Formula; Space group; Case; Functional; Remark; Result
monoclinic ZnLiKO₂; C2/m; +2.4% [001] uniaxial strain; r²SCAN; -; "lattice parameter a 10.77 Å; cell length b 3.322 Å; lattice parameter c 8.402 Å; density 3.686 g cm⁻³; ⟨dNN⟩ 2.123 Å; distance from oxygen to the closest atom in its first coordination shell 1.922 Å"
rhombohedral Sn₃TiS₇Se; R3m; -; HSE06; -; computed smallest direct gap 1.387 eV
rhombohedral HfAg₂SeO₆; R3; -; r²SCAN; doubtful; harmonic mean of the directional hole effective masses 2.024 mₑ
trigonal Nb₆Mg₃O₁₁; P3̄m1; -1.5% (0001) biaxial strain; MN12-SX; -; computed energy band gap 1.3 eV
monoclinic ordered In₀.₇₅Al₀.₂₅P₀.₇₅As₀.₂₅; Cm; +1.2% (010) biaxial strain; CHGNet 0.3.0+D3(BJ) (machine-learned potential); -; volume 24 Å3/atom
MoO2; Pa-3; -; r²SCAN; -; net spin moment 0.7 μB per atom
orthorhombic GaAgAu₄; Cmmm; -; MS-PBEl; -; volume 17 Å3/atom
hexagonal In₃PtPd₂Ti₃; P6̄2m; -; PBEsol; -; E_f -0.5 eV/atom